Q: What does BEEF-vdW give for the (11-20) surface of Cu3Sn in P63/mmc (13.7 Å film)?
A: The vacuum work function is 4.62 eV.

Task: estimate the TM result for a CrAl3(0001) slab in P63/mmc, hexagonal (9.1 Å film).
Answer: vacuum work function 4.46 eV

Task: estimate the DFT-PBEsol result for the (001) surface of CaRu4Ge6 in I-42m (9.1 Å film) (remark: doubtful).
Answer: vacuum work function 4.78 eV

Task: estimate the DFT-HSE06 result for a NbV4Mn5(101) slab in P4/mmm, tetragonal (5.6 Å film).
Answer: vacuum work function 3.91 eV

Task: estimate the r²SCAN+rVV10 result for the (101) surface of Ta4PtNi in P4/mcc (7.8 Å film).
Answer: vacuum work function 4.49 eV

Task: estimate the BEEF-vdW result for a Hf3Ru2Pd(110) slab in P4/mmm, tetragonal (9.0 Å film).
Answer: vacuum work function 4.34 eV

Task: estimate the DFT-PBEsol result for the (11-20) surface of Y3PtZn2 in P-3m1 (9.8 Å film).
Answer: vacuum work function 3.47 eV

Task: estimate the DFT-r2SCAN result for a Ni3Cu(010) slab in C2/m, monoclinic (7.4 Å film).
Answer: vacuum work function 4.25 eV